compound; space group; system; theory; remark; result
CdPb3SeTe3; Pmmm, No. 47; neutral Pb-site vacancy (site 2 of 2), 32-atom cell, from the pure elements; r2SCAN+rVV10; doubtful; energy of formation 2.22 eV
cesium strontium tin sulfide Cs2SrSn2S4; C2/m, No. 12; -; r2SCAN; -; formation energy per atom -1.28 eV per atom
Co-Pt-Ni compound Co2Pt4Ni3; C2/m, No. 12; -; EAM (force field); -; V/N 12.5 Å³/atom
titanium lead oxide Ti6Pb2O; P-3m1, No. 164; (10-10) face, 10.3 Å film; PBEsol; -; WF 4.08 eV
Fe4Co3Ni9; R-3m; -; r2SCAN; -; "C13 102.8 GPa; C33 403.4 GPa; C44 80.27 GPa; maximum spin magnetic moment on a single atom 3.157 μB; isotropic Poisson ratio (VRH) 0.322"
Rb2NaScBr6; I4/m; neutral Br interstitial, 30-atom cell; DD-RSH-CAM; -; "calculated highest occupied to lowest unoccupied eigenvalue gap 3.205 eV; net spin magnetization integrated over the cell 1 μB; maximum spin magnetic moment on a single atom 0.426 μB"
Mg-Ti-Ir compound MgTi2Ir2; P4/mbm, No. 127; (101) face, 10.9 Å film; r2SCAN+SOC; doubtful: it includes the strain energy of another functional's geometry; specific surface energy 2.10 J/m2
W3Se2Te4; P-6m2, No. 187; Se-site Br, 1 in 8; LDA; doubtful: it includes the strain energy of another functional's geometry; substitutional energy 1.10 eV
hafnium titanium selenide Hf3TiSe8; -; neutral Se-site vacancy (site 4 of 4) in a sheet, 36-atom cell, from the pure elements; MACE-MPA-0 (machine-learned potential); -; energy of formation 2.33 eV
Nb-Pt-Pd compound NbPt5Pd2; I4/mmm, No. 139; Nb-site Mo, 1 in 5; r2SCAN; -; substitutional energy 2.01 eV
ruthenium monoboride; P6_3/mmc, No. 194; (10-10) face, 7.4 Å film; HSE12s; -; calculated energy band gap 0.00 eV
Pt3SSe3Te2; Cm; -; PET-OMAD-S (machine-learned potential); -; frequency of the lowest Γ-point optical mode (negative values denote imaginary frequencies) 59.63 cm-1
vanadium telluride V3Te2; I4/mmm, No. 139; neutral Te-site vacancy, 25-atom cell; rVV10; -; N(E) within ~0.4 eV of E_F 0.832 states/eV per atom
RuAsP; P2/m; -; optB88-vdW; -; calculated highest occupied to lowest unoccupied eigenvalue gap 0.176 eV
Sc3AsS2; Immm, No. 71; neutral S self-interstitial, 30-atom cell, from the pure elements; rMS-RPBEl; doubtful: it includes the strain energy of another functional's geometry; energy of formation 2.97 eV
Y2Rh3Cu; R-3m; -; optPBE-vdW; -; N(E) within ~0.4 eV of E_F 0.742 states/eV per atom